First-principles data

An In atom (neighbours O at 2.11, 2.12, 2.22, 2.24 and 2.29 Å; nearest metal Zn at 3.00 Å; 4.64 Å from the defect) at an O vacancy (charge +1; the missing O was bonded to 1 In, 1 Ga and 2 Zn; nearest metals Ga at 1.9 Å, Zn at 2.0 Å, Zn at 2.3 Å, In at 2.5 Å and Zn at 3.0 Å) in amorphous InGaZnO4 cooled from the melt at 3 K/ps was studied in HSE06 on r2SCAN geometries (remark: a learned potential made the glass; this form is never the stable one in HSE06), where its net s spin on the atom (in its PAW sphere) equals 0.006 electrons, its net p spin on the atom (in its PAW sphere) equals 0.004 electrons and its net d spin on the atom (in its PAW sphere) equals 0.001 electrons.